Calculated properties

At the HISS level, a Si DB backed by three Si atoms near the Si(001)/Al2O3 interface (0.9 Å into the Si from interface 1, the upper (001) face of Si against Al2O3, total charge 0, reaction: Si-H + NH3 → Si-NH2 + H2) (remark: one path at one site in one model; an end point may not be fully relaxed; the path dips below its start; not checked against measurements) shows an initial-state energy relative to the isolated neutral passivated site and gas-phase NH3 of 0.91 eV.
At the RPBE level, an As dangling bond backed by one As atom, one Ga atom and one In atom near the Al2O3 interface with the As-terminated (001) face of In0.5Ga0.5As (1.3 Å into the In0.5Ga0.5As from interface 1, the upper As-terminated (001) face of In0.5Ga0.5As against Al2O3, total charge 0, reaction: As-H + NH3 → As-NH2 + H2) (remark: one path at one site in one model; may include a change elsewhere in the stack; not checked against measurements) shows an initial-state energy relative to the isolated neutral passivated site and gas-phase NH3 of 0.14 eV, a transition-state energy ETS referenced to the isolated neutral passivated dangling bond and NH3(g) of 1.92 eV and a final-state energy relative to the isolated neutral passivated site and gas-phase NH3 of 1.03 eV.
According to r²SCAN+rVV10, a Si dangling bond (backed by three Si, a centre of the Pb family) near the interface of SiO2 on (001) silicon (model 3) (0.9 Å into the Si from interface 1, total charge 0, reaction: Si-H + NH3 → Si-NH2 + H2) (remark: one path at one site in one model; not checked against measurements) has an initial-state energy relative to the isolated neutral passivated site and gas-phase NH3 of -0.30 eV, a transition-state energy ETS referenced to the isolated neutral passivated dangling bond and NH3(g) of 1.03 eV and a final-state energy relative to the isolated neutral passivated site and gas-phase NH3 of -0.11 eV.